At the r2SCAN+rVV10 with HSE06 band edges level, WSe2 (0001) [P63/mmc] deposited on BaTiO3 (100) [P4mm] shows a VBO (WSe2 − BaTiO3) of 1.96 eV and a CBO (WSe2 − BaTiO3) of 0.09 eV.